Calculations on tetragonal vanadium antimonate (space group #81) (temperature: 300, grain: 50) with Boltzmann equation in PET-OMat, on a structure that the potential relaxed and DFT didn't yield a proportion of heat-carrying phonon scattering due to 4-phonon interactions at room temperature (Peierls-Boltzmann equation, machine-learning force field) of 2.0 %, a phonon mean free path at 50% cumulative lattice thermal conductivity at room temperature (BTE, machine-learning potential) of 102.5 nm, a lattice contribution to the a-axis thermal conductivity at room temperature (MLFF + BTE) of 12.36 W/mK, a lattice thermal conductivity along the b axis at room temperature from the Boltzmann transport equation with a machine-learning potential of 12.36 W/mK, a phonon thermal conductivity along the c axis at room temperature from the BTE with an ML potential of 14.72 W/mK and a direction-averaged κ_L for 50 nm grains at room temperature from the phonon BTE with an MLIP of 5.41 W/mK.
With Boltzmann equation in PET-MAD, on a structure that the potential relaxed and DFT didn't, we obtain for tetragonal Bi10 Co9 Cu1 Hf4 Sc2 Zr4 (space group #81) (temperature: 300) a proportion of heat-carrying phonon scattering due to 4-phonon interactions at room temperature (Peierls-Boltzmann equation, machine-learning force field) of 4.3 %, a phonon mean free path at 50% cumulative lattice thermal conductivity at room temperature (BTE, machine-learning potential) of 59.1 nm, a lattice contribution to the a-axis thermal conductivity at room temperature (MLFF + BTE) of 6.18 W/mK, a lattice thermal conductivity along the b axis at room temperature from the Boltzmann transport equation with a machine-learning potential of 6.18 W/mK and a phonon thermal conductivity along the c axis at room temperature from the BTE with an ML potential of 8.67 W/mK.
With Boltzmann equation in PET-MAD, on a structure that the potential relaxed and DFT didn't, we obtain for orthorhombic Ir1 P1 Te1 (space group #61) (temperature: 300) a proportion of heat-carrying phonon scattering due to 4-phonon interactions at room temperature (Peierls-Boltzmann equation, machine-learning force field) of 4.8 %, a phonon mean free path at 50% cumulative lattice thermal conductivity at room temperature (BTE, machine-learning potential) of 132.2 nm, a lattice contribution to the a-axis thermal conductivity at room temperature (MLFF + BTE) of 30.19 W/mK, a lattice thermal conductivity along the b axis at room temperature from the Boltzmann transport equation with a machine-learning potential of 34.64 W/mK and a phonon thermal conductivity along the c axis at room temperature from the BTE with an ML potential of 20.75 W/mK.
Calculations on orthorhombic B4 La1 W1 (space group #55) (temperature: 300) with Boltzmann equation in PET-MAD, on a structure that the potential relaxed and DFT didn't yield a proportion of heat-carrying phonon scattering due to 4-phonon interactions at room temperature (Peierls-Boltzmann equation, machine-learning force field) of 3.6 %, a phonon mean free path at 50% cumulative lattice thermal conductivity at room temperature (BTE, machine-learning potential) of 189.9 nm, a lattice contribution to the a-axis thermal conductivity at room temperature (MLFF + BTE) of 28.21 W/mK, a lattice thermal conductivity along the b axis at room temperature from the Boltzmann transport equation with a machine-learning potential of 24.61 W/mK and a phonon thermal conductivity along the c axis at room temperature from the BTE with an ML potential of 40.80 W/mK.
Calculations on cubic Al1 Be30 Cu1 Se32 (space group #215) (temperature: 300) with Boltzmann equation in PET-MAD, on a structure that the potential relaxed and DFT didn't yield a proportion of heat-carrying phonon scattering due to 4-phonon interactions at room temperature (Peierls-Boltzmann equation, machine-learning force field) of 4.4 %, a phonon mean free path at 50% cumulative lattice thermal conductivity at room temperature (BTE, machine-learning potential) of 278.9 nm, a lattice contribution to the a-axis thermal conductivity at room temperature (MLFF + BTE) of 31.70 W/mK, a lattice thermal conductivity along the b axis at room temperature from the Boltzmann transport equation with a machine-learning potential of 31.70 W/mK and a phonon thermal conductivity along the c axis at room temperature from the BTE with an ML potential of 31.70 W/mK.
With Boltzmann equation in PET-MAD, on a structure that the potential relaxed and DFT didn't, we obtain for rhombohedral Ag7 Au6 Co7 O26 Rh6 (space group #148) (temperature: 300, grain: 50) a proportion of heat-carrying phonon scattering due to 4-phonon interactions at room temperature (Peierls-Boltzmann equation, machine-learning force field) of 9.2 %, a phonon mean free path at 50% cumulative lattice thermal conductivity at room temperature (BTE, machine-learning potential) of 62.2 nm, a lattice contribution to the a-axis thermal conductivity at room temperature (MLFF + BTE) of 20.28 W/mK, a lattice thermal conductivity along the b axis at room temperature from the Boltzmann transport equation with a machine-learning potential of 20.28 W/mK, a phonon thermal conductivity along the c axis at room temperature from the BTE with an ML potential of 15.63 W/mK and a direction-averaged κ_L for 50 nm grains at room temperature from the phonon BTE with an MLIP of 8.61 W/mK.
Calculations on cubic Ag1 Ba4 Hf4 Nb4 O24 Rb3 (space group #215) (temperature: 300) with Boltzmann equation in PET-MAD, on a structure that the potential relaxed and DFT didn't yield a proportion of heat-carrying phonon scattering due to 4-phonon interactions at room temperature (Peierls-Boltzmann equation, machine-learning force field) of 9.1 %, a phonon mean free path at 50% cumulative lattice thermal conductivity at room temperature (BTE, machine-learning potential) of 5.5 nm, a lattice contribution to the a-axis thermal conductivity at room temperature (MLFF + BTE) of 3.46 W/mK, a lattice thermal conductivity along the b axis at room temperature from the Boltzmann transport equation with a machine-learning potential of 3.46 W/mK and a phonon thermal conductivity along the c axis at room temperature from the BTE with an ML potential of 3.46 W/mK.
With Boltzmann equation in PET-MAD, on a structure that the potential relaxed and DFT didn't, we obtain for cubic Al6 Cl1 F1 K4 O24 Si6 Tl4 (space group #195) (temperature: 300) a proportion of heat-carrying phonon scattering due to 4-phonon interactions at room temperature (Peierls-Boltzmann equation, machine-learning force field) of 11.4 %, a phonon mean free path at 50% cumulative lattice thermal conductivity at room temperature (BTE, machine-learning potential) of 1.5 nm, a lattice contribution to the a-axis thermal conductivity at room temperature (MLFF + BTE) of 1.06 W/mK, a lattice thermal conductivity along the b axis at room temperature from the Boltzmann transport equation with a machine-learning potential of 1.06 W/mK and a phonon thermal conductivity along the c axis at room temperature from the BTE with an ML potential of 1.06 W/mK.
With Boltzmann equation in PET-MAD, on a structure that the potential relaxed and DFT didn't, we obtain for tetragonal Au1 Bi8 Ge2 Hf4 Rh9 Zr6 (space group #81) (temperature: 300) a proportion of heat-carrying phonon scattering due to 4-phonon interactions at room temperature (Peierls-Boltzmann equation, machine-learning force field) of 2.6 %, a phonon mean free path at 50% cumulative lattice thermal conductivity at room temperature (BTE, machine-learning potential) of 75.3 nm, a lattice contribution to the a-axis thermal conductivity at room temperature (MLFF + BTE) of 4.31 W/mK, a lattice thermal conductivity along the b axis at room temperature from the Boltzmann transport equation with a machine-learning potential of 4.31 W/mK and a phonon thermal conductivity along the c axis at room temperature from the BTE with an ML potential of 5.36 W/mK.
Calculations on tetragonal Cd1 Mg1 S2 (space group #115) (temperature: 300) with Boltzmann equation in PET-MAD, on a structure that the potential relaxed and DFT didn't yield a proportion of heat-carrying phonon scattering due to 4-phonon interactions at room temperature (Peierls-Boltzmann equation, machine-learning force field) of 15.0 %, a phonon mean free path at 50% cumulative lattice thermal conductivity at room temperature (BTE, machine-learning potential) of 35.5 nm, a lattice contribution to the a-axis thermal conductivity at room temperature (MLFF + BTE) of 9.69 W/mK, a lattice thermal conductivity along the b axis at room temperature from the Boltzmann transport equation with a machine-learning potential of 9.69 W/mK and a phonon thermal conductivity along the c axis at room temperature from the BTE with an ML potential of 4.57 W/mK.
Calculations on orthorhombic In3 P5 Sn1 Zn1 (space group #21) (temperature: 300) with Boltzmann equation in PET-MAD, on a structure that the potential relaxed and DFT didn't yield a proportion of heat-carrying phonon scattering due to 4-phonon interactions at room temperature (Peierls-Boltzmann equation, machine-learning force field) of 23.3 %, a phonon mean free path at 50% cumulative lattice thermal conductivity at room temperature (BTE, machine-learning potential) of 379.8 nm, a lattice contribution to the a-axis thermal conductivity at room temperature (MLFF + BTE) of 28.62 W/mK, a lattice thermal conductivity along the b axis at room temperature from the Boltzmann transport equation with a machine-learning potential of 35.15 W/mK and a phonon thermal conductivity along the c axis at room temperature from the BTE with an ML potential of 36.13 W/mK.
Calculations on Mg2HgZnS4 (space group P2221) (temperature: 300) with Boltzmann equation in PET-MAD, on a structure that the potential relaxed and DFT didn't yield a proportion of heat-carrying phonon scattering due to 4-phonon interactions at room temperature (Peierls-Boltzmann equation, machine-learning force field) of 18.0 %, a phonon mean free path at 50% cumulative lattice thermal conductivity at room temperature (BTE, machine-learning potential) of 11.8 nm, a lattice contribution to the a-axis thermal conductivity at room temperature (MLFF + BTE) of 2.45 W/mK, a lattice thermal conductivity along the b axis at room temperature from the Boltzmann transport equation with a machine-learning potential of 1.75 W/mK and a phonon thermal conductivity along the c axis at room temperature from the BTE with an ML potential of 3.01 W/mK.